r2SCAN run on TaNbPt [#69], cell parameters taken from TaNbNi finished: density of states within about 0.2 eV of the Fermi energy = 0.750 states/eV per atom
LDA run on Ca2AgHgAs2 [#187], cell parameters taken from Ca2AgAuAs2 finished: density of states within about 0.2 eV of the Fermi energy = 0.507 states/eV per atom
PBEsol run on Ba2YZrO6 [#12], under biaxial strain of +0.75% in the (010) plane finished: density of states within about 0.2 eV of the Fermi energy = 1.046 states/eV per atom, E(ε) − E(0) = 1.062 meV/atom, mean in-plane stress (negative in compression) = 1.707 GPa
BEEF-vdW run on PdCo4 [#87] finished: density of states within about 0.2 eV of the Fermi energy = 1.014 states/eV per atom, near-E_F spin polarization = -73.78 %, highest spin moment of any atom = 1.713 μ_B